Task: estimate the r2SCAN meta-GGA result for strontium orthostannate in Pbam, No. 55.
Answer: ν of the strongest IR band 281 cm⁻¹, I_IR of the strongest band 1498 km/mol, IR intensity summed over all modes 4253 km/mol and largest ω_LO among the polar modes 633 cm⁻¹

Task: estimate the r2SCAN meta-GGA result for CaMg2S3 in P-3m1, No. 164.
Answer: ν of the strongest IR band 240 cm⁻¹, I_IR of the strongest band 1629 km/mol, IR intensity summed over all modes 3192 km/mol and largest ω_LO among the polar modes 387 cm⁻¹

Q: What does r2SCAN meta-GGA give for CaBi2PdO6 in R3?
A: The ν of the strongest IR band is 477 cm⁻¹, the I_IR of the strongest band is 1307 km/mol, the IR intensity summed over all modes is 8472 km/mol and the largest ω_LO among the polar modes is 650 cm⁻¹.

Task: estimate the r2SCAN+rVV10 and r2SCAN result for Sr2AuSb in Fm-3m, No. 225.
Answer: ν of the strongest IR band 117 cm⁻¹, I_IR of the strongest band 986 km/mol, IR intensity summed over all modes 993 km/mol and largest ω_LO among the polar modes 145 cm⁻¹